DFT results

Calculations on Sb on Ga's site in wurtzite GaN (P63mc) (charge +1, 1 unpaired electron) with PBEsol yield a d(Sb–N) for the 3 closest N atoms of 2.08 Å, a radial force constant kr between Sb and each of its 3 nearest N neighbours of 11.0 eV/Å², an interatomic distance r(Sb–N) to the 4th closest N atom of 2.12 Å and a spring constant along the line from antimony to the 4th closest nitrogen atom of 7.9 eV/Å².